DFT results

[r2SCAN] Mo3Si (Pm-3n, no. 223), hydrogen trapped by the silicon vacancy, H next to 3 Mo: Bader charge of H = -0.37 e, Bader volume of H = 4.7 Å³
[rev-vdW-DF2] substitutional Pt at a site 4.4 Å below the Ir(111) surface (remark: this method missed its lab check on pure metals): substitution energy (Pt taken from solid Pt, Ir returned to solid Ir) = 0.21 eV
[r2SCAN+rVV10] polar o-ZrO2 co-doped on the cation sublattice with In (3.12%) and Ta (3.12%), stress-free, one quasi-random Zr30InTaO64 cell, uniform polarization reversal through the tetragonal structure: volume per cation site (at the transition state) = 33.97 Å³, calculated band gap (at the transition state) = 4.37 eV
[binary-encounter-Bethe (BEB) theory on Hartree-Fock orbitals with an ωB97M-V threshold] gaseous MoMeF2, name: difluoro(methyl)molybdenum (remark: not checked against measurements; Hartree-Fock's electronic state may differ from DFT's): electron-impact ionization rate coefficient (Maxwellian electrons, kT = 2 eV) = 1.7e-16 m³/s, electron-impact ionization rate coefficient (Maxwellian electrons, kT = 3 eV) = 1.4e-15 m³/s, electron-impact ionization rate coefficient (Maxwellian electrons, kT = 5 eV) = 9.2e-15 m³/s, electron-impact ionization rate coefficient (Maxwellian electrons, kT = 10 eV) = 5.3e-14 m³/s
[r2SCAN] a-In–Ga–Zn–O with cation ratio In:Ga:Zn = 2:1:1, O atom (bonded to 2 In and 1 Ga; 2.40 Å from the defect) at interstitial H (charge +1; as a hydroxyl; nearest metals Ga at 2.5 Å, In at 2.7 Å, In at 3.0 Å, In at 3.3 Å and Zn at 3.5 Å) (remark: such values missed their lab check; a learned potential made the glass): quadrupole coupling C_Q of ¹⁷O = 4.83 MHz, field-gradient asymmetry η = 0.78
[r2SCAN+rVV10] wurtzite-structure GaN with 50% of its cation sites occupied by Sc, (0001) film at 0% biaxial strain, one quasi-random Ga24Sc24N48 cell, single domain (remark: not checked against measurements): elastic constant C11 = 266 GPa, elastic constant C12 = 151 GPa, elastic constant C13 = 131 GPa, elastic constant C33 = 150 GPa, elastic constant C44 = 83 GPa
[r2SCAN] a-In–Ga–Zn–O with cation ratio In:Ga:Zn = 1:1:2, Zn atom (bonded to 4 O; 3.03 Å from the defect) at an O vacancy holding two H (charge +2; as one H on metal and a hydroxyl; the missing O was bonded to 2 In and 2 Zn; nearest metals Zn at 1.8 Å, In at 2.1 Å, In at 2.4 Å, Zn at 3.0 Å and Ga at 3.4 Å) (remark: not checked against measurements; a learned potential made the glass; without the cell's charged background, about 0.2 eV higher per unit of positive charge; with the core hole its sign may differ): initial-state Zn 1s binding-energy shift (relative to its element's mean in the defect-free film) = 0.26 eV, initial-state Zn 1s binding-energy shift (relative to the same atom without the defect) = 0.22 eV
[r2SCAN] Rh, substitutional Co dopant: local moment on the solute = 2.2 μB, change in the total moment from the defect = 3.5 μB
[optB88-vdW//rev-vdW-DF2] decomposition of surface-bound CH2NH to surface-bound CH2 and NH on silicon-terminated Mo5Si3(110) (remark: the same calculation in rev-vdW-DF2 missed its lab check; a much lower path may exist): activation barrier from the adsorbed reactant = 1.70 eV, energy of the transition state relative to the gas-phase reactant = -0.53 eV
[transition-state theory on HSE06-D3(BJ)//r2SCAN+rVV10] amorphous Al2O3 surface with an OH density of 7.2 nm⁻², reaction O-[C3H9Si]* + MoCl5 → O-MoCl4* + [C3H9Si]Cl at a full inhibitor layer of (dimethylamino)trimethylsilane (bound by SiMe3(NMe2) + H* → SiC3H9* + C2H7N; 2.7 per nm²), 1.11 nm² cell, gas at 10 Pa (remark: not checked against measurements; one patch of a glass that a learned potential made; the slab has a lower form; with estimated vibrations): log10 of the net rate per site in s⁻¹, ignoring competing reactions (250 °C) = -8.6, log10 of the net rate per site in s⁻¹, ignoring competing reactions (400 °C) = -7.1, log10 of the net rate per site in s⁻¹, ignoring competing reactions (550 °C) = -6.1
[rev-vdW-DF2] Sn on Mo's site in free-standing monolayer 2H-MoSe2 (remark: such values missed their lab check): transition level above valence band (+1/0) = 0.05 eV, transition level below conduction band (+1/0) = 1.44 eV, transition level relative to the vacuum level (+1/0) = -5.48 eV, transition level above valence band (0/-1) = 0.78 eV, transition level below conduction band (0/-1) = 0.71 eV, transition level relative to the vacuum level (0/-1) = -4.75 eV
[ωB97X-D3(BJ)] gaseous NFCl⁻, triplet, in loosely held pieces, anion of: chlorofluoronitrogen (remark: a ground state's spin is unsure): Hirshfeld charge on the N atom = -0.06 e, Hirshfeld charge on the F atom = -0.05 e, Hirshfeld charge on the Cl atom = -0.89 e, Hirshfeld spin population on the N atom = 1.69, Hirshfeld spin population on the F atom = 0.26, Hirshfeld spin population on the Cl atom = 0.06
[r2SCAN+rVV10] SiOₓ (amorphous, x = 1.75, cell formula Si40O70), one H2O molecule, at one cell's bottleneck, in a ring of 11 Si and 9 O atoms, centred 2.03 Å from the nearest atom of the undisturbed glass, closest contact H to O 1.68 Å, at the transition state (remark: the glass is a bond-switching model): harmonic wavenumber of the guest with the glass held still (highest mode) = 3870 cm-1, harmonic wavenumber of the guest with the glass held still (2nd highest mode) = 3700 cm-1, harmonic wavenumber of the guest with the glass held still (3rd highest mode) = 1570 cm-1, harmonic wavenumber of the guest with the glass held still (4th highest mode) = 600 cm-1, harmonic wavenumber of the guest with the glass held still (5th highest mode) = 430 cm-1, harmonic wavenumber of the guest with the glass held still (6th highest mode) = 350 cm-1
[r2SCAN+rVV10] AlN(0001), with three F for every four top Al atoms, etch step *AlF + *N + HF(g) + H2O(g) → *AlF-F + *N-H + H2O(g) (HF splitting its H-F bond over AlF and N, with H2O as the proton's relay), at a site with one N that starts bonded to Al at 1.91, Al at 1.93, Al at 1.94 and Al at 1.95 Å, 1.00 nm² cell (remark: other bonds change too; the polar slab has an unscreened field; the saddle covers only a later part of the step): Al-F distance at the transition state (a bond that the reaction forms) = 1.91 Å, O-H distance at the transition state (a bond that the reaction forms) = 1.60 Å, N-H distance at the transition state (a bond that the reaction forms) = 1.50 Å, F-H distance at the transition state (a bond that the reaction breaks) = 0.98 Å, O-H distance at the transition state (a bond that the reaction breaks) = 1.08 Å, lower bound on the transition state's imaginary frequency = 355 cm-1
[optB88-vdW//r2SCAN+rVV10] clean (111) surface of copper, reaction Ru(tmm)(CO)3 → Ru(CO)3* + tmm* (Ru(tmm)(CO)3 = tricarbonyl(trimethylenemethane)ruthenium) at a full inhibitor layer of 1-octanethiol (bound by OctSH → C8H17S* + ½ H2; 6.1 per nm²), less one molecule per cell,, 1.48 nm² cell (remark: not checked against measurements; from a constrained structure, not a true saddle; the inhibitors move aside, over an unknown barrier): transition-state energy (relative to the separated reactants) = 3.09 eV, activation barrier (from the adsorbed state) = 3.88 eV, shift of the transition-state energy by the inhibitor (inhibited less uninhibited surface, each at its best site) = 3.19 eV
[r2SCAN+rVV10] B- and P-doped silica glass with B:P:Si = 3:2:14 (simulated as Si28B6P4O75), reaction P-O + H2O → P-OH + H-O of one molecule with one P-O bond, at one 1.58 Å bond picked for a low transition state, with the attacked P bonded to 4 O, and the leaving O to 1 P and 1 Si at an angle of 131° to the bond, with the molecule beside it, before it reacts (remark: the glass is a bond-switching model; other bonds change too): Bader charge of the attacked P = 3.80 e, Bader charge of the leaving O = -1.60 e, Bader charge of the molecule's O = -1.40 e, Bader charge of the transferred H = 0.67 e